When Co2Pd (space group P-3m1) is calculated with PBEsol, the softest optical mode frequency at q = 0 (negative if unstable) is 98.67 cm-1.
When a sheet of HfSSe is calculated with PBE, the softest optical mode frequency at q = 0 (negative if unstable) is 100.5 cm-1.
When NbP (space group I41md) (6 GPa) is calculated with PBE, the softest optical mode frequency at q = 0 (negative if unstable) is 185.4 cm-1.
We ran PBE on HfSiCSn (space group Pmm2) and found that its softest optical mode frequency at q = 0 (negative if unstable) is 58.28 cm-1.
When bulk Janus 3R-MoSSe ((0001) in-plane biaxial strain of -3%) is calculated with MACE-MPA-0+D3(BJ) (machine-learned potential), the softest optical mode frequency at q = 0 (negative if unstable) is 202.8 cm-1.
We ran PET-OMat-S (machine-learned potential) on ZnO (space group P42/mnm) (-0.75% uniaxial strain along [100]) and found that its softest optical mode frequency at q = 0 (negative if unstable) is 53.40 cm-1.
We ran PET-OMAD-S (machine-learned potential) on BeCd5Se6 (space group P-3m1) and found that its softest optical mode frequency at q = 0 (negative if unstable) is -170.8 cm-1.
When cristobalite-type AsBO4 is calculated with PBE, the softest optical mode frequency at q = 0 (negative if unstable) is 198.2 cm-1, the mean clamped-ion dielectric constant is 3.063, the direction-averaged n(0) is 1.750 and the birefringence Δn (n_e − n_o) is 0.026. In experiments on it, the refractive index is 1.68 (tetragonal, at 589 nm).